DFT results

r2SCAN+rVV10 run on ordered MoS₀.₅Te₁.₅ (P3m1), neutral vacancy on the tellurium sublattice (site 2 of 3), pure-element reservoirs, 24-atom supercell (remark: doubtful: it includes the strain energy of another functional's geometry) finished: formation energy E_f = 2.86 eV